DFT results

crystal & symmetry & system & method & remark & result \\
\hline
Cd3SSeTe & P63mc & Br_S center, on 1 of 6 sublattice sites & DFT-HSE06 & - & theoretical gap between filled and empty levels 0.000 eV \\
(10-10)-oriented trigonal Ta$_{4}$W$_{5}$ surface & P-3m1 & 3.9 Å film & DFT-r2SCAN & - & surface energy 3.42 J/m2 \\
(11-20)-oriented trigonal KTlAu$_{2}$Te$_{2}$ surface & P-3m1 & 4.7 Å film & PET-MAD-S 1.6 (machine-learned potential) & - & surface energy 0.15 J/m2 \\
Cu3Au-type VIr$_{3}$ & - & Mo$_\text{V}$ center, 1 in 8 & DFT-PBEsol & - & lattice constant a 3.801 Å; mean distance from the doped site to its 12 nearest neighbours 2.698 Å; change in volume per atom 0.570 % \\
tetragonal Mg$_{2}$MnAu$_{9}$ & P4/mmm & N$_\text{i}$ (q = 0) center, 24-atom cell & DFT-r2SCAN & - & largest shift of a host atom 0.235 Å \\
monoclinic TaMoS$_{3}$Te & P2/m & W$_\text{Mo}$ center, 1 in 4 & vdW-DF & doubtful: it includes the strain energy of another functional's geometry & substitution energy 0.37 eV \\
(100)-oriented tetragonal Pt$_{2}$NiZn surface & I4/mmm & 5.8 Å film & PBEsol+DMFT & - & largest lasting moment of a d shell in the paramagnet 0.698 μB; largest instantaneous moment of a d shell 1.058 μB; mass enhancement of the quasiparticles 2.328 \\
monoclinic Rb$_{2}$SrZn$_{2}$Se$_{2}$S$_{2}$ & Cm & - & evGW0@r2SCAN & - & theoretical band gap 3.53 eV \\